non-crystalline In-Ga oxide of metal composition In:Ga = 2:1, O atom (bonded to 4 In; 3.31 Å from the defect) at an O vacancy (charge +2; the missing O was bonded to 3 In; nearest metals In at 2.2 Å, In at 2.3 Å, In at 2.5 Å, In at 3.4 Å and In at 3.4 Å) | r²SCAN (remark: such values missed their lab check; a learned potential made the glass; the sign means little, as η is near 1) | ¹⁷O C_Q: 2.94 MHz | quadrupolar asymmetry parameter ηQ: 0.96
non-crystalline In-Ga oxide of metal composition In:Ga = 1:2, O atom (bonded to 3 Ga at 1.85 to 1.91 Å), defect-free quenched configuration #4 | r²SCAN (remark: such values missed their lab check; a learned potential made the glass) | ¹⁷O C_Q: 5.39 MHz | quadrupolar asymmetry parameter ηQ: 0.53
amorphous phase of In-Ga-Zn-O with 1:2:1 cation stoichiometry, O atom (bonded to 1 In, 1 Ga and 1 Zn; 2.93 Å from the defect) at an O vacancy with one H 2.3 Å away (charge -1; as H on metal; the missing O was bonded to 1 In, 2 Ga and 1 Zn; the metals nearest to the vacant site are Ga at 1.6 Å, In at 1.7 Å, Ga at 2.5 Å, Zn at 2.6 Å and In at 3.7 Å) | HSE06 on r2SCAN geometries (remark: such values missed their lab check; a learned potential made the glass; metals trap two of the electrons, and in HSE06 such forms are almost never as stable as charge +1) | ¹⁷O C_Q: 4.32 MHz
amorphous phase of In-Ga-Zn-O with 2:3:1 cation stoichiometry, O atom (bonded to 2 In and 1 Ga; 2.44 Å from the defect) at interstitial H (charge +1; as a hydroxyl; nearest metals Ga at 2.4 Å, Ga at 2.5 Å, Ga at 3.2 Å, Ga at 3.2 Å and In at 3.5 Å) | r²SCAN (remark: such values missed their lab check; a learned potential made the glass; includes a lasting rearrangement of the glass) | ¹⁷O C_Q: 6.62 MHz | quadrupolar asymmetry parameter ηQ: 0.43
amorphous phase of In-Ga-Zn-O with 5:1:3 cation stoichiometry, O atom (neighbours Zn at 2.02 Å (which has 3 O), Zn at 2.04 Å (4 O), In at 2.12 Å (5 O), In at 2.18 Å (5 O); 2.82 Å from the defect) at an O vacancy holding one H (charge +1; as H on metal; the missing O was bonded to 2 In and 2 Zn; nearest metals In at 1.9 Å, Zn at 2.0 Å, Zn at 2.4 Å, In at 2.6 Å and Ga at 3.5 Å) | HSE06 on r2SCAN geometries (remark: such values missed their lab check; a learned potential made the glass) | ¹⁷O C_Q: 3.96 MHz | quadrupolar asymmetry parameter ηQ: 0.36
amorphous phase of In-Ga-Zn-O with 1:1:2 cation stoichiometry, O atom (bonded to 2 In and 2 Zn; 3.07 Å from the defect) at interstitial H (charge -1; as H on metal; nearest metals Zn at 1.7 Å, Zn at 1.8 Å, Zn at 2.8 Å, Zn at 3.0 Å and In at 3.0 Å) | r²SCAN (remark: such values missed their lab check; a learned potential made the glass; usually not the lowest form at this charge) | ¹⁷O C_Q: 2.66 MHz | quadrupolar asymmetry parameter ηQ: 0.60
amorphous Ga-Zn oxide (Ga:Zn = 1:1), O atom (neighbours Ga at 1.79 Å (which has 4 O), Ga at 1.84 Å (4 O), Zn at 2.00 Å (5 O); 3.18 Å from the defect) at an O vacancy holding one H (charge +1; as H on metal; the missing O was bonded to 2 Ga and 1 Zn; nearest metals Ga at 1.8 Å, Zn at 2.1 Å, Ga at 2.8 Å, Zn at 2.9 Å and Ga at 3.2 Å) | r²SCAN (remark: such values missed their lab check; a learned potential made the glass) | ¹⁷O C_Q: 5.43 MHz | quadrupolar asymmetry parameter ηQ: 0.60
amorphous phase of In-Ga-Zn-O with 1:3:2 cation stoichiometry, O atom (bonded to 1 In, 1 Ga and 1 Zn; to 1 In, 1 Ga and 2 Zn without the defect; 2.48 Å from the defect) at an O vacancy (charge 0; the missing O was bonded to 2 In and 2 Zn; nearest metals Zn at 1.4 Å, In at 1.8 Å, Zn at 2.3 Å, In at 3.1 Å and Zn at 3.2 Å) | r²SCAN (remark: such values missed their lab check; a learned potential made the glass; the sign means little, as η is near 1) | ¹⁷O C_Q: -3.77 MHz | quadrupolar asymmetry parameter ηQ: 0.99
non-crystalline In-Ga oxide of metal composition In:Ga = 3:1, O atom (bonded to 3 In; 2.82 Å from the defect) at an O vacancy holding one H (charge +1; as H on metal; the missing O was bonded to 4 In; nearest metals In at 2.0 Å, In at 2.2 Å, In at 2.4 Å, In at 2.6 Å and In at 3.3 Å) | HSE06 on r2SCAN geometries (remark: such values missed their lab check; a learned potential made the glass) | ¹⁷O C_Q: 5.70 MHz
non-crystalline Ga-Zn oxide of metal composition Ga:Zn = 5:1, O atom (bonded to 2 Ga and 1 Zn; 3.58 Å from the defect) at interstitial H (charge +1; as a hydroxyl; nearest metals Ga at 2.4 Å, Ga at 2.4 Å, Ga at 2.8 Å, Zn at 2.9 Å and Ga at 3.0 Å) | r²SCAN (remark: such values missed their lab check; a learned potential made the glass) | ¹⁷O C_Q: 4.16 MHz | quadrupolar asymmetry parameter ηQ: 0.75
amorphous InGaZnO4 of low density (5.53 g/cm³), O atom (bonded to 1 In, 1 Ga and 2 Zn; 3.18 Å from the defect) at interstitial H (charge -1; as H on metal; nearest metals Ga at 1.5 Å, Ga at 2.7 Å, Ga at 2.8 Å, Ga at 3.2 Å and Zn at 3.3 Å) | HSE06 on r2SCAN geometries (remark: such values missed their lab check; a learned potential made the glass; usually not the lowest form at this charge; includes a lasting rearrangement of the glass) | ¹⁷O C_Q: -2.74 MHz
amorphous In-Ga-Zn oxide (In:Ga:Zn = 3:1:2), O atom (bonded to 3 In and 1 Ga; to 2 In and 1 Ga without the defect; 2.28 Å from the defect) at interstitial H (charge -1; as H on metal; nearest metals Ga at 1.7 Å, In at 1.9 Å, In at 2.3 Å, Zn at 3.2 Å and Ga at 3.5 Å) | LAK on r2SCAN geometries (remark: such values missed their lab check; a learned potential made the glass; usually not the lowest form at this charge) | ¹⁷O C_Q: 2.49 MHz
amorphous phase of In-Ga-Zn-O with 3:2:1 cation stoichiometry, O atom (bonded to 2 In and 1 Ga; 2.99 Å from the defect) at an O vacancy holding one H (charge -1; as H on metal; the missing O was bonded to 1 In, 1 Ga and 2 Zn; nearest metals Ga at 1.8 Å, Zn at 2.1 Å, In at 2.4 Å, Zn at 2.7 Å and Ga at 3.2 Å) | r²SCAN (remark: such values missed their lab check; a learned potential made the glass; it may ionize in a larger cell; metals trap two of the electrons, and in HSE06 such forms are almost never as stable as charge +1) | ¹⁷O C_Q: 4.81 MHz | quadrupolar asymmetry parameter ηQ: 0.47
non-crystalline In-Ga oxide of metal composition In:Ga = 1:5, O atom (bonded to 3 Ga; 2.75 Å from the defect) at an O vacancy (charge 0; the missing O was bonded to 3 Ga; nearest metals Ga at 1.5 Å, Ga at 1.8 Å, Ga at 2.4 Å, Ga at 2.9 Å and In at 3.6 Å) | LAK on r2SCAN geometries (remark: such values missed their lab check; a learned potential made the glass) | ¹⁷O C_Q: 4.83 MHz
non-crystalline In-Zn oxide of metal composition In:Zn = 1:2, O atom (bonded to 4 Zn at 1.95 to 2.02 Å), defect-free quenched configuration #4 | r²SCAN (remark: such values missed their lab check; a learned potential made the glass) | ¹⁷O C_Q: -2.44 MHz | quadrupolar asymmetry parameter ηQ: 0.76
amorphous Ga-Zn oxide (Ga:Zn = 1:2), O atom (neighbours Ga at 1.85 Å (which has 4 O), Ga at 1.91 Å (3 O), Zn at 1.94 Å (4 O); 3.21 Å from the defect) at an O vacancy (charge 0; the missing O was bonded to 3 Ga; nearest metals Ga at 1.4 Å, Ga at 1.7 Å, Ga at 2.4 Å, Zn at 3.4 Å and Zn at 3.7 Å) | HSE06 on r2SCAN geometries (remark: such values missed their lab check; a learned potential made the glass; includes a lasting rearrangement of the glass) | ¹⁷O C_Q: 5.94 MHz | quadrupolar asymmetry parameter ηQ: 0.64
amorphous phase of In-Ga-Zn-O with 5:1:6 cation stoichiometry, O atom (bonded to 1 Ga and 2 Zn; 3.37 Å from the defect) at an O vacancy (charge +2; the missing O was bonded to 1 In and 3 Zn; nearest metals Zn at 2.2 Å, In at 2.3 Å, Zn at 2.3 Å, Zn at 2.9 Å and Zn at 3.7 Å) | r²SCAN (remark: such values missed their lab check; a learned potential made the glass; includes a lasting rearrangement of the glass) | ¹⁷O C_Q: 5.02 MHz | quadrupolar asymmetry parameter ηQ: 0.59
non-crystalline Ga-Zn oxide of metal composition Ga:Zn = 2:1, O atom (bonded to 1 Ga and 2 Zn; 2.25 Å from the defect) at an O vacancy (charge +2; the missing O was bonded to 2 Ga and 2 Zn; nearest metals Ga at 2.1 Å, Zn at 2.2 Å, Ga at 2.4 Å, Ga at 3.5 Å and Zn at 3.5 Å) | HSE06 on r2SCAN geometries (remark: such values missed their lab check; a learned potential made the glass; includes a lasting rearrangement of the glass) | ¹⁷O C_Q: 6.61 MHz
a-Ga2O3, O atom (bonded to 3 Ga; 3.33 Å from the defect) at an O vacancy (charge +2; the missing O was bonded to 3 Ga; nearest metals Ga at 1.8 Å, Ga at 2.1 Å, Ga at 2.4 Å, Ga at 2.8 Å and Ga at 3.3 Å) | LAK on r2SCAN geometries (remark: such values missed their lab check; a learned potential made the glass; the structure isn't a minimum in HSE06; includes a lasting rearrangement of the glass) | ¹⁷O C_Q: 4.50 MHz
non-crystalline In-Zn oxide of metal composition In:Zn = 5:1, O atom (bonded to 2 In and 2 Zn at 2.03 to 2.25 Å) (the higher in coupling of 2 such), defect-free quenched configuration #5 | r²SCAN (remark: such values missed their lab check; a learned potential made the glass) | ¹⁷O C_Q: 3.42 MHz | quadrupolar asymmetry parameter ηQ: 0.51
non-crystalline In-Zn oxide of metal composition In:Zn = 1:3, O atom (bonded to 3 Zn at 1.85 to 1.89 Å), defect-free quenched configuration #6 | HSE06 on r2SCAN geometries (remark: such values missed their lab check; a learned potential made the glass) | ¹⁷O C_Q: 4.81 MHz
non-crystalline Ga-Zn oxide of metal composition Ga:Zn = 1:5, O atom (bonded to 1 Ga and 3 Zn; 2.99 Å from the defect) at an O vacancy (charge 0; the missing O was bonded to 1 Ga and 2 Zn; nearest metals Ga at 1.5 Å, Zn at 1.5 Å, Zn at 1.8 Å, Ga at 3.1 Å and Zn at 3.2 Å) | HSE06 on r2SCAN geometries (remark: such values missed their lab check; a learned potential made the glass) | ¹⁷O C_Q: -1.53 MHz
amorphous phase of In-Ga-Zn-O with 10:1:1 cation stoichiometry, O atom (bonded to 2 In and 1 Ga; to 3 In and 1 Ga without the defect; 3.86 Å from the defect) at an O vacancy (charge 0; the missing O was bonded to 4 In; nearest metals In at 1.5 Å, In at 1.9 Å, In at 2.4 Å, In at 2.6 Å and In at 3.7 Å) | LAK on r2SCAN geometries (remark: such values missed their lab check; a learned potential made the glass; includes a lasting rearrangement of the glass) | ¹⁷O C_Q: 4.83 MHz
amorphous In2O3, O atom (bonded to 4 In; 3.04 Å from the defect) at an O vacancy (charge +2; the missing O was bonded to 3 In; nearest metals In at 2.3 Å, In at 2.3 Å, In at 2.6 Å, In at 3.0 Å and In at 3.5 Å) | HSE06 on r2SCAN geometries (remark: such values missed their lab check; a learned potential made the glass; includes a lasting rearrangement of the glass) | ¹⁷O C_Q: 2.45 MHz